First-principles data

Co₃AuO₆ (P2/m, #10) | r²SCAN+U | net moment 0.0 μB/atom
KTmAgO₂ (R3̄m, #166) | r2SCAN | density 6.41 g/cm³ | energy above competing phases 302 meV/atom | states at Fermi level 0.12 per eV per atom
Ba₂NiThO₆ (R3̄m, #166) | r2SCAN | density 7.01 g/cm³ | energy above competing phases 76 meV/atom | cohesive energy 5.89 eV/atom
SrCr₃Ga₅ (P3m1, #156) | r2SCAN | largest atomic moment 3.49 μB | magnetisation 0.01 T | size of the spin polarisation at Fermi level 10 % | lead of parallel spins over the best other order -217 meV per magnetic atom
HoPtAu (P6̄2m, #189) | r2SCAN | volume 20 Å³/atom
LaTiSbS₆ (P2₁/c, #14) | r²SCAN+rVV10 | density 3.92 g/cm³ | energy above competing phases 85 meV/atom | cohesive energy 4.62 eV/atom
Li₃HTeO₅ (P1̄, #2) | HSE06 | calculated least direct gap 4.74 eV | calculated band gap with spin-orbit coupling 4.67 eV
BaZnO₂ (barium zinc oxide) (P3₁21, #152) | HSE06 | calculated least direct gap 3.96 eV
FeCoP (Pnma, #62), reaction: uptake_S | the RPA on a reaction (on r²SCAN's orbitals) | energy given off on taking up solid S by the RPA 0.73 eV per S atom
Sc₃Zr₃Si₂P₄S₂₄Cl (P1, #1) | r2SCAN | volume 25 Å³/atom
Bi₃NbO₃ (P1̄, #2), no spin | r²SCAN+rVV10 | energy of formation -1.5 eV/atom
La₄Ti₂ReO₁₂ (R3̄, #148) | r²SCAN+U | bulk modulus 165 GPa